DFT results

When thallium calcium lutetium oxide (TlCa2LuO5) (No. 12) is calculated with hybrid DFT (HSE06), the computed band gap is 2.85 eV.

We ran DFT (r2SCAN) on barium platinum phosphide (BaPtP) (No. 198) and found that its crystal density is 8.51 g/cm³, its E_coh is 4.96 eV per atom and its D(E_F) is 0.31 per eV per atom.

When LuRuB4 (Cmmm) is calculated with DFT-PBE, the crystal density is 8.96 g/cm³, the energy relative to the most stable decomposition products is -15 meV atom⁻¹, the E_coh is 6.61 eV per atom and the D(E_F) is 0.20 per eV per atom.

When lanthanum platinum hydride (LaPtH6) (No. 166) is calculated with DFT (r2SCAN), the ΔE_f is -0.42 eV per atom.